Computed values

| Compound | Space group | Case | Method | Result |
|---|---|---|---|---|
| NbCo2CdP3 | #6 | - | r2SCAN+rVV10 | calculated density 6.62 g cm⁻³; E_hull (compound itself excluded from the hull) 260 meV per atom; E_coh 4.47 eV/atom |
| NaCa3RuO6 | R-3c | start: r²SCAN | G0W0@r2SCAN | G0W0 quasiparticle band gap (r2SCAN starting point) 2.62 eV; smallest direct QP gap between same-spin bands from single-shot GW on r2SCAN 2.63 eV; CBM exchange splitting ΔE_ex (G₀W₀/r²SCAN) 0.00 eV; quasiparticle spin splitting of the VB edge in r²SCAN-based G_0W_0 0.00 eV |
| InSi6 | #164 | - | r2SCAN | E_form 0.01 eV/atom |
| CaSi3S2 | #166 | - | r2SCAN | calculated density 2.37 g cm⁻³; E_hull (compound itself excluded from the hull) 84 meV per atom; E_coh 4.61 eV/atom |
| TiMnH | #146 | - | r2SCAN | theoretical band gap 0.00 eV |
| ZrTiMn4(10-14) | #160 | - | r2SCAN | E_surf 2.05 J m-2 |
| HoOBr | #59 | - | r2SCAN+rVV10 | E_form -3.23 eV/atom |
| KMn2F6 | #225 | - | r2SCAN+U | volume 14.4 Å3/atom |
| MnSc2O4(OH) | P1 | - | r2SCAN+rVV10 | net magnetization per magnetic atom after relaxation of the spin directions 0.00 Bohr magnetons |
| LaPtIn(11-21) | #189 | - | r2SCAN | E_surf 0.98 J m-2 |
| ZrTi3CrMn3Fe4 | #160 | u: 5.6, double counting: fixed, bands: pbesol, kelvin: 600 | PBEsol+DMFT at 600 K with U = 5.6 eV and a fixed double counting, paramagnetic | charge gap of the paramagnetic DMFT solution 0.0 eV; DMFT mass enhancement 1.88; DMFT Sommerfeld coefficient per mole of formula units 96.8 mJ/(mol K²); largest persistent on-site moment along one axis in the paramagnetic DMFT solution 0.88 Bohr magnetons; maximum root-mean-square z component of the instantaneous local moment in DMFT 2.22 Bohr magnetons |
| Li2TaO3 | #63 | - | r2SCAN | E_form -2.66 eV/atom |
| Mn3Ir7Al6 | P4mm | - | r2SCAN | net spin moment 0.00 μ_B/atom |
| monoclinic Ag3VO4 | - | - | r2SCAN | net spin moment 0.00 μ_B/atom |
| AlBO3 | #15 | - | r2SCAN | net spin moment 0.00 μ_B/atom |
| TaOs3 | #221 | - | r2SCAN | volume 14.9 Å3/atom |